Q: What does r²SCAN give for monoclinic InGa4Al3Sb8 (Cm)?
A: The cell length a is 7.592 angstrom, the lattice constant b is 4.384 angstrom and the c-axis lattice parameter is 28.78 angstrom.

Task: estimate the r²SCAN result for a Ga substitutional on Co (Ga_Co) (site 1 of 2) in orthorhombic Ta2Ru3Co3 (Pmm2) (1 in 12).
Answer: cell length a 3.716 angstrom, lattice constant b 5.371 angstrom, c-axis lattice parameter 5.338 angstrom, average distance from the impurity site to the 12 nearest atoms 2.680 angstrom and volume change per atom 0.891 %